At the r²SCAN level, ZnHf<sub>2</sub>C in No. 166 shows a plasma frequency of 4.11 eV, an RMS Fermi velocity of 4.85 ×10⁵ m/s, a ρλ of 15.3 ×10⁻¹⁶ Ω m², a plasma frequency along the direction where it is lowest of 3.27 eV, a largest intraband plasma frequency of 4.47 eV and a resistivity × MFP along the best axis of 13.0 ×10⁻¹⁶ Ω m².
According to r2SCAN+rVV10, AlIrCa<sub>2</sub> in No. 160 has a Fermi-level density of states of 0.59 per eV per atom.
At the r²SCAN level, ZnAuAgCu in No. 119 shows a ⟨ε<sub>2</sub>^inter⟩ (800–2500 nm) of 14.
According to r2SCAN+rVV10, RbLaTeSe in R3m has a ΔE<sub>f</sub> of -1.91 eV per atom.
According to r²SCAN, Ga<sub>5</sub>Ir<sub>2</sub>Ca in No. 71 has a 450 nm reflectance of 54 %, a 550 nm reflectance of 53 %, a 633 nm reflectance of 52 % and a 650 nm reflectance of 53 %.
According to r2SCAN+rVV10, Y<sub>5</sub>BTe<sub>4</sub> in No. 79 has an average atomic basin volume of yttrium from Bader analysis of 16.9 Å³, an average atomic basin volume of boron from Bader analysis of 28.8 Å³ and an average atomic basin volume of tellurium from Bader analysis of 39.9 Å³.
At the r2SCAN+rVV10 level, Ba7B4Se13 in C2/c shows an elastic stiffness C46 of -0.5 GPa.
At the r²SCAN level, Ga<sub>3</sub>Pt<sub>4</sub>MgCa<sub>2</sub> in No. 115 shows an average QTAIM charge of Ca of 1.45 e, an average QTAIM charge of Mg of 1.57 e, an average QTAIM charge of Pt of -1.40 e and an average QTAIM charge of Ga of 0.37 e.